DFT results

Cs2MgGeCl6 [Fm-3m], on the lattice of Cs2CdGeCl6 by HSE06 → lowest zone-center optical phonon frequency (negative if imaginary) -61.85 cm⁻¹
Si3C2Ge [I-4m2] by HSE06 → average DOS within approximately ±0.2 eV of the Fermi level 0.158 states/eV per atom
rhombohedral IrPd [R$\bar{3}$m] by LDA → ρλ figure of merit for basal-plane transport 4.664 10⁻¹⁶ Ω m², bulk resistivity × MFP, c direction 4.180 10⁻¹⁶ Ω m²
Ga2Al3N5 [I4/mmm], at 2 GPa by r²SCAN → lattice parameter a 2.903 Å, c-axis length 20.55 Å, volumetric mass density 5.570 g cm⁻³, average distance from each atom to its closest neighbor 2.031 Å, smallest first-neighbour distance of nitrogen 1.997 Å, first-shell N bond distance (max.) 2.076 Å
Ba4AgAu3Sb4 [C2] by MS-PBEl → average DOS within approximately ±0.4 eV of the Fermi level 0.216 states/eV per atom
trigonal SrOs$_2$O$_6$ [P$\bar{3}$1m], +1% (0001) biaxial strain by SevenNet-l3i5 (machine-learned potential) → lowest zone-center optical phonon frequency (negative if imaginary) 99.55 cm⁻¹
β-C$_2$H$_2$O$_4$, under 1 GPa by GW (G₀W₀@HSE06) → theoretical bandgap energy 7.23 eV
tetragonal VZn$_2$Ga [P4/mmm] by PET-OMat-S (machine-learned potential) → K$_0$ 113 GPa